Relaxed structures from a DFT study of interstitial H near the interface of SiO2 on the polar faces of 4H-SiC (model 3)

They can include metastable forms and reference structures, such as a clean host or a free molecule. Learned potentials proposed many of the starting structures, and made any amorphous part.

A periodic cell (C91H9O62Si119, charge -1), relaxed in r2SCAN:
281
Lattice="11.0972 0 0 -0.4268 11.089 0 -0.2774 0.1456 26.3739" pbc="T T T"
C 4.121 4.465 0.603
C 3.303 7.462 0.573
C 0.037 0.056 0.687
C 8.039 0.776 0.695
C 5.031 1.51 0.703
C 10.13 3.009 0.728
C 7.133 3.748 0.679
C 1.154 5.209 0.738
C 5.523 9.634 0.683
C 1.965 2.175 0.758
C 9.282 5.966 0.81
C 6.314 6.698 0.767
C 0.343 8.144 0.758
C 2.416 10.395 0.814
C 8.392 8.957 0.864
Si 3.72 2.729 1.242
Si 2.873 5.727 1.245
Si 10.182 9.427 1.245
Si 4.204 10.852 1.246
Si 9.771 1.255 1.263
Si 6.738 2.01 1.308
Si 0.728 3.488 1.33
Si 8.843 4.235 1.317
Si 5.847 4.966 1.293
Si 5.025 7.952 1.294
Si 2.035 8.636 1.334
Si -0.11 6.445 1.355
Si 8.007 7.185 1.401
Si 7.133 10.192 1.441
Si 1.617 0.519 1.589
C 9.726 1.265 3.196
C 6.717 2.011 3.206
C 3.714 2.745 3.171
C 0.74 3.488 3.227
C 8.846 4.223 3.219
C 5.849 4.966 3.194
C 2.879 5.716 3.169
C -0.106 6.446 3.245
C 5.003 7.928 3.204
C 2.031 8.651 3.236
C 10.138 9.405 3.198
C 4.156 10.876 3.191
C 7.996 7.188 3.272
C 7.139 10.169 3.298
C 1.598 0.525 3.386
Si 8.432 2.494 3.831
Si 5.427 3.244 3.817
Si 2.451 3.99 3.819
Si 7.563 5.453 3.848
Si 4.576 6.205 3.824
Si 3.732 9.159 3.847
Si 6.276 0.295 3.863
Si 3.33 1.027 3.869
Si 0.304 1.779 3.892
Si 10.556 4.725 3.853
Si 1.603 6.932 3.852
Si 9.713 7.688 3.858
Si 6.707 8.423 3.863
Si 0.736 9.863 3.892
Si 8.87 10.637 3.855
C 8.427 2.499 5.737
C 5.431 3.246 5.723
C 2.452 3.991 5.73
C 7.566 5.458 5.746
C 4.577 6.205 5.73
C 6.282 0.29 5.758
C 3.313 1.033 5.765
C 0.312 1.778 5.779
C 10.561 4.73 5.753
C 1.602 6.94 5.754
C 9.711 7.688 5.761
C 6.708 8.417 5.757
C 3.727 9.164 5.753
C 0.742 9.886 5.787
C 8.864 10.636 5.76
Si 1.596 0.538 6.388
Si 9.705 1.272 6.377
Si 6.712 2.015 6.353
Si 3.729 2.762 6.362
Si 0.748 3.504 6.378
Si 8.854 4.23 6.358
Si 5.853 4.973 6.351
Si 2.877 5.712 6.368
Si -0.105 6.457 6.379
Si 7.999 7.189 6.364
Si 5 7.927 6.37
Si 2.026 8.661 6.393
Si 10.133 9.404 6.403
Si 7.146 10.142 6.367
Si 4.155 10.885 6.381
C 6.711 2.014 8.239
C 8.863 4.24 8.244
C 5.851 4.978 8.242
C 1.593 0.543 8.291
C 9.707 1.273 8.259
C 3.722 2.764 8.25
C 0.751 3.505 8.273
C 2.872 5.717 8.266
C -0.1 6.468 8.277
C 8.005 7.195 8.255
C 4.998 7.927 8.263
C 2.022 8.669 8.292
C 10.135 9.412 8.301
C 7.148 10.135 8.261
C 4.149 10.884 8.268
Si 7.146 3.748 8.839
Si 10.979 0.05 8.928
Si 7.999 0.776 8.864
Si 4.993 1.53 8.871
Si 2.029 2.274 8.914
Si 10.137 2.996 8.876
Si 4.141 4.482 8.887
Si 1.17 5.232 8.911
Si 9.29 5.973 8.882
Si 6.298 6.706 8.869
Si 3.294 7.433 8.919
Si 0.319 8.189 8.943
Si 8.433 8.909 8.919
Si 5.434 9.652 8.883
Si 2.445 10.395 8.914
C 7.992 0.768 10.739
C 7.151 3.753 10.705
C 10.971 0.061 10.844
C 4.983 1.533 10.758
C 2.032 2.284 10.828
C 10.137 2.99 10.759
C 4.133 4.487 10.784
C 1.164 5.239 10.815
C 9.307 5.98 10.772
C 6.306 6.713 10.751
C 3.286 7.431 10.834
C 8.444 8.902 10.838
C 5.432 9.649 10.771
C 2.442 10.403 10.812
C 0.324 8.207 10.869
Si 6.711 2.02 11.287
Si 8.869 4.244 11.317
Si 5.863 4.983 11.311
Si 1.594 0.557 11.441
Si 9.656 1.29 11.43
Si 0.728 3.514 11.416
Si 8.012 7.157 11.441
Si 5.012 7.919 11.392
Si 7.143 10.137 11.391
Si 4.159 10.889 11.392
Si 3.748 2.778 11.468
Si 2.859 5.701 11.477
Si -0.097 6.476 11.47
Si 2.037 8.696 11.495
Si 10.137 9.435 11.519
C 6.705 2.002 13.098
C 8.896 4.259 13.141
C 5.845 4.991 13.128
C 1.594 0.593 13.326
C 0.698 3.523 13.299
C 5.018 7.889 13.267
C 7.129 10.116 13.268
C 4.178 10.889 13.276
C 9.603 1.304 13.358
C 3.78 2.787 13.45
C 2.854 5.683 13.441
C -0.072 6.492 13.394
C 8.016 7.115 13.372
C 2.07 8.728 13.433
C 10.143 9.465 13.488
Si 6.311 0.339 13.776
Si 0.228 1.801 13.85
Si 3.349 1.031 13.919
Si 8.272 2.658 13.867
Si 5.636 3.305 13.895
Si 10.503 4.765 13.9
Si 7.524 5.27 13.889
Si 4.622 6.148 13.863
Si 6.729 8.36 13.852
Si 2.378 3.92 14.047
Si 1.642 7.003 14.046
Si 9.704 7.688 14.026
Si 3.844 9.168 13.967
Si 8.765 10.668 14.008
Si 0.797 9.999 14.075
C 7.151 3.733 15.116
O 6.426 0.562 15.392
O 3.412 0.858 15.542
O 0.081 1.874 15.463
O 10.201 4.833 15.532
O 4.846 5.964 15.473
H 9.69 7.655 15.509
O 6.693 8.269 15.478
O 4.216 9.158 15.6
O 8.441 10.696 15.643
O 2.041 3.642 15.682
O 1.773 7.212 15.682
O 1.008 10.252 15.721
H 7.155 3.727 16.201
Si 1.005 2.654 16.531
Si 5.537 8.763 16.503
Si 7.092 11.125 16.463
Si 2.396 0.175 16.6
Si 10.511 4.894 17.12
Si 4.707 6.061 17.071
Si 1.867 6.77 17.241
O 1.697 1.451 17.344
O 6.285 9.969 17.289
O 7.885 1.234 17.46
O -0.002 3.437 17.525
O 0.596 5.879 17.501
O 3.175 5.873 17.489
O 5.197 7.548 17.512
O 5.521 4.871 17.766
O 2.739 10.541 17.803
O 9.334 5.51 18.046
O 1.843 7.862 18.428
Si 7.594 1.706 18.962
O 7.044 3.224 19.008
Si 5.728 4.145 19.197
O 10.53 7.683 19.418
Si 2.613 10.54 19.422
Si 9.643 6.308 19.462
O 4.462 3.221 19.607
O 6.51 0.735 19.685
Si 0.931 8.244 19.735
O 8.991 1.635 19.769
O 1.178 9.857 19.827
O 3.844 9.597 19.893
O 3.119 0.95 20.046
O 8.19 6.716 20.002
O 5.965 5.292 20.3
O 10.449 5.239 20.387
O 5.935 7.943 20.496
Si 3.853 2.222 20.746
Si 6.787 6.603 20.788
Si 4.804 8.964 21.042
O 1.381 7.66 21.187
Si 6.272 0.661 21.307
Si 9.048 1.753 21.381
O 5.048 1.649 21.675
O 2.876 3.066 21.707
O 5.517 10.24 21.736
O 9.339 3.277 21.776
Si 10.33 4.541 21.845
O 10.182 0.817 22.002
O 7.614 1.265 21.978
O 3.856 8.104 22.013
O 2.765 5.696 22.091
O 7.103 6.372 22.349
Si 2.503 7.285 22.304
O 0.661 4.14 22.465
Si 2.267 4.25 22.619
O 9.621 5.583 22.822
O 8.944 9.613 22.961
Si 9.591 11.032 23.354
Si 8.225 6.056 23.459
O 2.124 7.612 23.876
O 6.67 8.882 23.954
O -0.03 11.165 24.019
O 2.709 4.146 24.189
O 8.667 7.293 24.346
Si 8.336 8.878 24.361
O 9.03 0.593 24.477
O 7.673 4.978 24.509
O 5.267 3.942 24.639
O 7.379 2.454 24.68
O 4.142 6.301 24.749
O 4.239 8.955 24.703
O 5.907 11.183 24.738
Si 3.311 7.685 25.045
Si 3.936 4.73 25.102
H 9.621 9.292 25.103
Si 5.712 9.585 25.121
Si 7.627 0.953 25.2
Si 6.785 3.84 25.195
Si 0.856 0.418 25.512
O 1.402 1.986 25.706
O 1.761 10.548 25.758
O 7.593 9.242 25.899
H 4.767 1.637 25.978
H 9.881 3.181 26.003
H 0.818 5.349 26.013
H 6.103 6.85 26.045
H 0.089 8.248 26.035
H 9.002 6.171 26.094

A periodic cell (C91H9O62Si119, charge -1), relaxed in r2SCAN:
281
Lattice="11.0972 0 0 -0.4268 11.089 0 -0.2774 0.1456 26.3739" pbc="T T T"
C 4.098 4.508 0.615
C 7.983 0.801 0.659
C 4.991 1.537 0.706
C 10.101 3.029 0.74
C 7.12 3.785 0.675
C 3.289 7.495 0.73
C 5.453 9.643 0.675
C -0.008 0.068 0.769
C 1.916 2.2 0.758
C 1.139 5.244 0.768
C 9.274 5.984 0.807
C 6.28 6.724 0.773
C 8.47 8.995 0.828
C 0.293 8.195 0.85
C 2.373 10.426 0.858
Si 3.681 2.771 1.228
Si 9.727 1.277 1.27
Si 6.702 2.045 1.3
Si 0.701 3.522 1.347
Si 8.824 4.26 1.329
Si 5.82 4.997 1.3
Si 2.861 5.791 1.291
Si 7.994 7.215 1.349
Si 4.956 7.939 1.329
Si 4.15 10.887 1.284
Si -0.126 6.474 1.385
Si 2.029 8.646 1.394
Si 10.191 9.46 1.428
Si 7.12 10.189 1.353
Si 1.591 0.554 1.63
C 9.694 1.288 3.203
C 6.699 2.034 3.198
C 3.692 2.768 3.169
C 0.719 3.51 3.243
C 8.83 4.248 3.226
C 5.835 4.989 3.2
C 2.86 5.727 3.216
C 7.993 7.226 3.24
C 5.005 7.954 3.24
C 7.134 10.173 3.239
C 4.141 10.896 3.207
C -0.12 6.468 3.272
C 2.007 8.688 3.296
C 10.141 9.441 3.305
C 1.582 0.557 3.422
Si 6.273 0.306 3.843
Si 8.41 2.52 3.835
Si 5.408 3.266 3.815
Si 2.434 4.009 3.839
Si 7.551 5.485 3.838
Si 4.561 6.227 3.84
Si 3.317 1.055 3.884
Si 0.28 1.804 3.906
Si 10.542 4.747 3.868
Si 1.593 6.955 3.881
Si 9.702 7.705 3.885
Si 6.701 8.442 3.861
Si 3.721 9.173 3.87
Si 8.845 10.665 3.873
Si 0.74 9.897 3.956
C 6.282 0.3 5.745
C 8.415 2.518 5.74
C 5.422 3.26 5.723
C 2.442 3.999 5.747
C 7.56 5.482 5.741
C 4.571 6.22 5.744
C 3.309 1.048 5.777
C 0.297 1.793 5.792
C 10.553 4.744 5.765
C 1.593 6.955 5.779
C 9.702 7.701 5.78
C 6.711 8.436 5.758
C 3.723 9.179 5.772
C 0.738 9.909 5.832
C 8.845 10.656 5.772
Si 6.704 2.026 6.349
Si 1.59 0.559 6.406
Si 9.692 1.29 6.385
Si 3.723 2.775 6.37
Si 0.739 3.516 6.388
Si 8.845 4.248 6.358
Si 5.849 4.987 6.35
Si 2.871 5.723 6.377
Si -0.112 6.47 6.392
Si 7.992 7.206 6.373
Si 5 7.941 6.374
Si 2.023 8.675 6.412
Si 10.122 9.422 6.414
Si 7.138 10.155 6.375
Si 4.154 10.898 6.384
C 6.709 2.019 8.238
C 8.858 4.247 8.244
C 5.853 4.984 8.241
C 1.592 0.556 8.303
C 9.703 1.281 8.265
C 3.723 2.77 8.255
C 0.748 3.512 8.28
C 2.872 5.723 8.271
C -0.104 6.475 8.285
C 8.001 7.203 8.26
C 5 7.934 8.267
C 2.023 8.676 8.305
C 10.13 9.421 8.309
C 7.144 10.143 8.267
C 4.152 10.893 8.27
Si 7.145 3.752 8.838
Si 10.977 0.058 8.933
Si 7.996 0.783 8.867
Si 4.994 1.536 8.874
Si 2.03 2.283 8.919
Si 10.134 3.003 8.878
Si 4.144 4.487 8.884
Si 1.169 5.238 8.91
Si 9.286 5.978 8.882
Si 6.297 6.711 8.87
Si 3.296 7.438 8.92
Si 0.317 8.197 8.944
Si 8.43 8.916 8.924
Si 5.434 9.657 8.887
Si 2.447 10.404 8.916
C 7.996 0.767 10.742
C 7.155 3.75 10.704
C 10.975 0.063 10.847
C 4.989 1.531 10.761
C 2.038 2.286 10.83
C 10.14 2.99 10.76
C 4.144 4.483 10.776
C 1.168 5.237 10.809
C 9.305 5.978 10.767
C 6.31 6.711 10.751
C 3.293 7.429 10.829
C 8.447 8.903 10.842
C 5.436 9.647 10.774
C 2.45 10.406 10.81
C 0.327 8.208 10.865
Si 6.715 2.018 11.29
Si 8.872 4.243 11.315
Si 5.869 4.981 11.307
Si 1.601 0.556 11.439
Si 9.66 1.29 11.432
Si 0.733 3.512 11.412
Si -0.099 6.473 11.45
Si 8.016 7.155 11.439
Si 5.017 7.916 11.39
Si 7.147 10.136 11.394
Si 4.166 10.887 11.393
Si 3.756 2.776 11.464
Si 2.87 5.692 11.457
Si 2.045 8.697 11.48
Si 10.143 9.435 11.519
C 6.714 1.996 13.101
C 8.903 4.252 13.14
C 5.857 4.984 13.125
C 1.608 0.584 13.322
C 0.708 3.512 13.293
C 5.028 7.88 13.264
C 7.138 10.111 13.27
C 4.19 10.879 13.279
C 9.611 1.298 13.36
C 3.793 2.779 13.442
C 2.871 5.662 13.402
C -0.072 6.479 13.359
C 8.026 7.109 13.369
C 2.082 8.718 13.409
C 10.155 9.458 13.487
Si 6.322 0.333 13.782
Si 0.242 1.788 13.844
Si 6.74 8.353 13.848
Si 3.362 1.024 13.911
Si 8.281 2.653 13.867
Si 5.646 3.3 13.893
Si 10.516 4.754 13.884
Si 7.534 5.265 13.887
Si 4.63 6.138 13.853
Si 2.39 3.907 14.034
Si 1.648 6.975 13.959
Si 9.718 7.678 14.015
Si 3.853 9.154 13.963
Si 8.777 10.66 14.008
Si 0.815 9.985 14.067
C 7.161 3.73 15.116
O 6.449 0.563 15.399
O 3.438 0.86 15.532
O 0.11 1.841 15.458
O 10.237 4.819 15.519
O 4.848 5.946 15.465
H 9.716 7.632 15.498
O 6.709 8.261 15.474
O 1.776 7.116 15.576
O 4.226 9.133 15.598
O 8.457 10.68 15.644
O 2.065 3.62 15.672
O 1.054 10.227 15.711
H 7.164 3.723 16.201
Si 1.04 2.617 16.522
Si 5.553 8.748 16.5
Si 7.112 11.113 16.467
Si 2.442 0.151 16.591
Si 10.562 4.856 17.102
Si 4.729 6.041 17.065
Si 1.888 6.742 17.124
O 1.728 1.416 17.341
O 6.297 9.959 17.286
O 7.931 1.212 17.471
O 0.028 3.395 17.511
O 0.658 5.827 17.494
O 3.196 5.891 17.489
O 5.24 7.522 17.507
O 5.508 4.827 17.764
O 2.825 10.533 17.776
O 9.402 5.472 18.046
O 1.801 8.015 18.086
Si 7.65 1.704 18.967
O 7.084 3.217 19.004
Si 5.766 4.135 19.205
O -0.439 7.623 19.408
Si 2.748 10.488 19.392
Si 9.796 6.234 19.458
Si 1.095 8.167 19.54
O 6.574 0.723 19.692
O 4.531 3.209 19.696
O 9.048 1.655 19.784
O 4.041 9.601 19.821
O 1.358 9.748 19.856
O 3.204 0.897 20.003
O 8.378 6.603 20.086
O 10.604 5.135 20.346
O 6.043 5.326 20.253
O 6.263 8.008 20.357
O 1.841 7.292 20.655
Si 3.9 2.147 20.765
Si 6.925 6.585 20.756
Si 5.039 8.923 20.908
Si 6.341 0.633 21.31
Si 9.11 1.728 21.398
O 5.066 1.531 21.704
O 2.862 2.888 21.737
O 5.702 10.173 21.723
O 9.558 3.197 21.85
Si 10.475 4.528 21.84
O 4.205 7.875 21.777
O 10.095 0.618 22.019
O 7.631 1.348 21.971
O 3.088 5.491 21.988
Si 2.798 7.093 21.952
O 7.139 6.352 22.35
O 0.799 4.233 22.51
Si 2.413 4.168 22.619
O 9.697 5.623 22.721
O 2.128 7.671 23.265
O 8.645 9.635 23.284
Si 8.295 5.965 23.413
Si 9.407 11.056 23.475
O 2.834 4.039 24.186
O -0.231 11.036 24.165
O 8.588 7.253 24.328
O 8.902 0.881 24.428
O 7.914 4.777 24.427
Si 7.964 8.718 24.44
O 6.359 8.587 24.534
O 5.361 4.501 24.629
O 3.826 9.136 24.642
O 6.893 2.419 24.688
O 5.876 11.064 24.663
O 3.675 6.452 24.768
Si 2.777 7.849 24.851
Si 3.87 4.904 25.121
Si 7.467 0.999 25.18
Si 6.758 3.934 25.188
H 1.407 8.13 25.246
Si 5.253 9.635 25.18
Si 0.762 0.429 25.587
O 1.269 2.017 25.713
O 8.482 9.424 25.794
O 1.71 10.637 25.809
H 4.717 1.659 25.981
H 9.861 3.207 26.016
H 0.811 5.392 26.042
H 9.039 6.144 26.092
H 5.991 6.884 26.05
H -0.011 8.357 26.13

A periodic cell (C91H9O62Si119, charge -1), relaxed in r2SCAN:
281
Lattice="11.0972 0 0 -0.4268 11.089 0 -0.2774 0.1456 26.3739" pbc="T T T"
C 4.121 4.497 0.618
C 3.265 7.485 0.6
C 8.022 0.788 0.689
C 5.022 1.524 0.711
C 10.12 3.011 0.743
C 7.133 3.768 0.69
C 5.5 9.644 0.69
C 0.028 0.049 0.759
C 1.944 2.186 0.755
C 1.146 5.222 0.752
C 9.294 5.971 0.802
C 6.304 6.711 0.772
C 0.326 8.173 0.778
C 8.499 8.99 0.831
C 2.408 10.412 0.846
Si 3.703 2.751 1.234
Si 9.771 1.256 1.282
Si 6.731 2.029 1.318
Si 0.718 3.507 1.342
Si 8.851 4.253 1.331
Si 5.845 4.985 1.313
Si 2.851 5.746 1.267
Si -0.094 6.523 1.329
Si 8.028 7.208 1.343
Si 4.994 7.939 1.308
Si 1.954 8.644 1.335
Si 4.173 10.879 1.294
Si 10.266 9.394 1.371
Si 7.168 10.181 1.387
Si 1.615 0.539 1.622
C 9.721 1.277 3.213
C 6.72 2.024 3.211
C 3.714 2.762 3.172
C 0.739 3.499 3.241
C 8.848 4.238 3.228
C 5.853 4.982 3.206
C 2.877 5.732 3.186
C 8.011 7.219 3.236
C 5.003 7.942 3.21
C 4.164 10.89 3.213
C -0.107 6.45 3.259
C 2.042 8.674 3.267
C 10.159 9.433 3.29
C 7.154 10.167 3.259
C 1.606 0.544 3.417
Si 8.435 2.511 3.841
Si 5.429 3.257 3.823
Si 2.449 4.005 3.829
Si 7.574 5.479 3.84
Si 4.574 6.218 3.834
Si 6.293 0.299 3.857
Si 3.334 1.046 3.887
Si 0.305 1.793 3.909
Si 10.562 4.745 3.863
Si 1.596 6.954 3.862
Si 9.73 7.699 3.872
Si 6.718 8.432 3.852
Si 3.729 9.168 3.863
Si 0.757 9.878 3.937
Si 8.877 10.648 3.876
C 8.431 2.512 5.748
C 5.437 3.256 5.73
C 2.458 4 5.742
C 7.574 5.476 5.744
C 4.583 6.217 5.739
C 6.296 0.296 5.756
C 3.324 1.045 5.781
C 0.315 1.786 5.796
C 10.567 4.736 5.769
C 1.608 6.951 5.771
C 9.715 7.694 5.779
C 6.718 8.427 5.754
C 3.739 9.174 5.77
C 0.756 9.901 5.825
C 8.862 10.649 5.779
Si 1.605 0.55 6.407
Si 9.708 1.284 6.39
Si 6.72 2.022 6.357
Si 3.736 2.773 6.374
Si 0.752 3.513 6.39
Si 8.861 4.243 6.363
Si 5.862 4.985 6.354
Si 2.881 5.722 6.377
Si -0.099 6.464 6.389
Si 8.007 7.201 6.372
Si 5.011 7.937 6.377
Si 2.037 8.669 6.41
Si 10.139 9.414 6.413
Si 7.153 10.149 6.377
Si 4.167 10.893 6.39
C 6.719 2.018 8.247
C 5.861 4.984 8.248
C 1.603 0.553 8.31
C 9.714 1.279 8.273
C 3.731 2.771 8.263
C 0.76 3.511 8.287
C 8.869 4.247 8.253
C 2.881 5.722 8.277
C -0.092 6.473 8.29
C 8.011 7.201 8.265
C 5.008 7.931 8.274
C 2.033 8.674 8.31
C 10.142 9.418 8.314
C 7.154 10.139 8.273
C 4.16 10.891 8.279
Si 7.154 3.752 8.847
Si 10.987 0.056 8.939
Si 8.006 0.781 8.873
Si 5.002 1.535 8.882
Si 2.038 2.281 8.927
Si 10.145 3.002 8.885
Si 4.151 4.488 8.895
Si 1.178 5.238 8.92
Si 9.297 5.978 8.89
Si 6.306 6.711 8.878
Si 3.304 7.437 8.929
Si 8.441 8.914 8.929
Si 5.442 9.656 8.895
Si 2.455 10.4 8.925
Si 0.327 8.194 8.952
C 7.16 3.753 10.715
C 8 0.768 10.751
C 4.993 1.534 10.771
C 2.043 2.287 10.842
C 10.146 2.992 10.77
C 4.145 4.488 10.794
C 1.174 5.24 10.826
C 9.315 5.982 10.781
C 6.316 6.713 10.762
C 3.297 7.432 10.846
C 5.441 9.649 10.785
C 2.453 10.406 10.826
C 10.981 0.064 10.857
C 0.334 8.209 10.88
C 8.453 8.904 10.85
Si 6.72 2.02 11.298
Si 8.878 4.245 11.325
Si 5.873 4.984 11.32
Si 9.665 1.291 11.44
Si 0.737 3.515 11.425
Si 8.022 7.158 11.449
Si 5.021 7.918 11.403
Si 7.152 10.137 11.402
Si 4.17 10.89 11.405
Si 1.605 0.558 11.453
Si 3.759 2.778 11.478
Si 2.871 5.7 11.483
Si -0.089 6.477 11.473
Si 2.048 8.697 11.502
Si 10.148 9.436 11.528
C 6.715 2 13.112
C 5.857 4.988 13.139
C 8.905 4.257 13.15
C 1.607 0.59 13.341
C 0.708 3.52 13.31
C 5.028 7.884 13.281
C 7.14 10.113 13.281
C 4.191 10.886 13.293
C 9.613 1.301 13.371
C 2.866 5.677 13.446
C -0.064 6.488 13.397
C 8.027 7.113 13.382
C 2.081 8.724 13.442
C 3.792 2.784 13.465
C 10.155 9.463 13.499
Si 6.323 0.336 13.791
Si 3.362 1.027 13.934
Si 0.239 1.796 13.859
Si 8.283 2.656 13.877
Si 5.647 3.303 13.907
Si 10.513 4.762 13.903
Si 7.536 5.269 13.898
Si 4.633 6.142 13.875
Si 6.74 8.355 13.861
Si 1.651 6.995 14.037
Si 9.716 7.685 14.032
Si 3.854 9.163 13.979
Si 8.778 10.663 14.017
Si 2.389 3.916 14.056
Si 0.809 9.995 14.086
C 7.163 3.732 15.128
O 6.447 0.559 15.41
O 0.093 1.864 15.474
O 10.214 4.829 15.538
O 4.856 5.945 15.488
H 9.704 7.649 15.516
O 6.703 8.256 15.489
O 3.428 0.851 15.559
O 4.223 9.144 15.616
O 2.052 3.637 15.694
O 1.777 7.186 15.673
O 1.026 10.242 15.735
O 8.457 10.678 15.654
H 7.169 3.725 16.213
Si 1.018 2.644 16.54
Si 5.546 8.746 16.513
Si 7.11 11.105 16.475
Si 2.411 0.167 16.615
Si 10.522 4.882 17.123
Si 4.716 6.042 17.085
Si 1.875 6.751 17.224
O 6.296 9.952 17.3
O 1.709 1.443 17.358
O 7.921 1.198 17.488
O 0.007 3.425 17.533
O 0.605 5.867 17.518
O 3.182 5.86 17.5
O 5.211 7.53 17.525
O 5.517 4.851 17.802
O 2.751 10.536 17.828
O 9.341 5.497 18.051
O 1.847 7.882 18.372
Si 7.623 1.673 18.984
O 7.056 3.185 19.017
Si 5.742 4.105 19.218
Si 2.623 10.524 19.444
Si 9.666 6.266 19.474
O 10.56 7.639 19.452
O 6.548 0.691 19.71
O 4.488 3.178 19.655
Si 0.973 8.201 19.712
O 9.018 1.623 19.804
O 3.881 9.614 19.931
O 1.206 9.812 19.862
O 8.223 6.68 20.046
O 3.097 0.933 20.071
O 6.004 5.237 20.334
O 10.458 5.162 20.372
O 5.946 7.892 20.505
Si 3.863 2.177 20.783
Si 6.807 6.558 20.806
O 1.503 7.545 21.095
Si 4.834 8.938 21.054
Si 6.303 0.616 21.327
Si 9.078 1.7 21.416
O 5.04 1.545 21.698
O 2.916 3.024 21.769
O 5.622 10.17 21.769
O 9.466 3.19 21.858
Si 10.387 4.511 21.852
O 10.12 0.639 22.024
O 7.614 1.28 21.998
O 2.894 5.661 22.105
O 3.897 8.109 22.059
Si 2.557 7.239 22.292
O 7.109 6.366 22.384
O 0.729 4.186 22.474
H -0.499 8.422 22.539
Si 2.334 4.245 22.653
O 9.651 5.59 22.777
H -0.048 8.426 23.125
O 8.626 9.685 23.276
Si 8.262 6 23.455
Si 9.47 11.058 23.479
O 2.046 7.579 23.82
O -0.155 11.014 24.135
O 2.735 4.169 24.23
O 8.626 7.295 24.322
Si 7.998 8.75 24.442
O 9.019 0.879 24.477
O 7.812 4.874 24.493
O 6.391 8.59 24.519
O 5.303 4.183 24.613
O 7.089 2.415 24.688
O 3.922 9.128 24.704
O 5.958 11.087 24.674
O 4.066 6.418 24.773
Si 3.93 4.838 25.133
Si 3.14 7.738 25.072
Si 7.579 0.985 25.215
Si 6.768 3.88 25.214
Si 5.358 9.669 25.209
Si 0.808 0.389 25.581
O 1.321 1.983 25.709
O 8.44 9.486 25.798
O 1.772 10.61 25.787
H 4.753 1.647 25.986
H 9.88 3.181 26.019
H 0.819 5.364 26.027
H 9.052 6.135 26.088
H 6.039 6.855 26.051
